DFT results

r2SCAN+rVV10 predicts that the (021) surface of C6H5Br3Se (space group C2/c) (ending in H (out of HBr) over half a plane of C2H2Br2, H, C, C, Br (out of HBr) and H, from the bulk band edges) has an ionization potential of 6.6 eV. HSE06 hybrid DFT gives the (10-11) surface of hexagonal WSi2 (space group P6222) (ending in half a plane of Si over Si, from the bulk band edges) an ionization potential of 4.6 eV. HSE06 hybrid DFT gives the (101) facet of TiSn2O6 (space group P4_2/mnm, no. 136) (O-terminated, with SnO beneath, from the bulk band edges) an ionization potential of 8.2 eV. r2SCAN meta-GGA gives the (001) facet of Ba3Te4O11 (space group P-1, no. 2) (Te-terminated, with BaO3 beneath, from the bulk band edges) an ionization potential of 5.2 eV. HSE06 hybrid DFT predicts that the (11-1) facet of Cs2GeSe4 (space group C2/m, no. 12) (Cs-terminated, with Se beneath, from the bulk band edges) has an ionization potential of 4.6 eV. HSE06 hybrid DFT predicts that the (10-12) surface of BaTiV2O8 (space group P-3m1) (ending in O over O, from the bulk band edges) has an ionization potential of 8.4 eV. r2SCAN meta-GGA gives the (001) facet of LaCuMgS3 (space group P2_1/m, no. 11) (S-terminated, with MgS beneath, from the bulk band edges) an ionization potential of 5.1 eV. r2SCAN+rVV10 predicts that the (001) surface of C12H12Br3N2Sb (space group P-1) (ending in Br over HBr, from the bulk band edges) has an ionization potential of 5.8 eV. HSE06 hybrid DFT gives the (110) surface of YBO3 (space group Cmcm) (ending in O over B and Y2BO5, from the bulk band edges) an ionization potential of 7.2 eV. r2SCAN meta-GGA predicts that the (110) facet of CaMg3SiN4 (space group I4_1/a, no. 88) (Ca-terminated, with Ca and N beneath, from the bulk band edges) has an ionization potential of 3.6 eV. HSE06 hybrid DFT gives the (001) facet of Gd3Y13O24 (space group C2, no. 5) (YO2-terminated, with Y2O beneath, from the bulk band edges) an ionization potential of 5.9 eV. HSE06 hybrid DFT predicts that the (110) facet of CaZnO2 (space group Pna2_1, no. 33) (O-terminated, with Ca and Ca beneath, from the bulk band edges) has an ionization potential of 4.4 eV. r2SCAN meta-GGA gives the (001) facet of weberite-type La3TaO7 (space group Cmcm, no. 63) (La2O3-terminated, with 2 O beneath, from the bulk band edges) an ionization potential of 4.3 eV. HSE06 hybrid DFT predicts that the (10-14) facet of BaGa2O(BO3)2 (space group R32, no. 155) (O-terminated, with Ga, O and O beneath, from the bulk band edges) has an ionization potential of 7.2 eV. r2SCAN meta-GGA gives the (100) facet of Rb2ZrMo3O12 (space group C2/c, no. 15) (O-terminated, with O and Rb beneath, from the bulk band edges) an ionization potential of 7.4 eV. HSE06 hybrid DFT gives the (001) surface of Ca2MnTa2O8 (space group C2/c) (ending in half a plane of O over half a plane of O, half a plane of O and O, from the bulk band edges) an ionization potential of 6.5 eV.